First-principles data

* clean m-HfO2(-111), intact adsorbed ClF3, surface coverage 0.76 nm⁻²: r2SCAN on r2SCAN+rVV10 geometries (remark: at best metastable, as a reacted form is lower) vacuum-level shift upon adsorption (vs. the adsorbate-free surface) 0.56 eV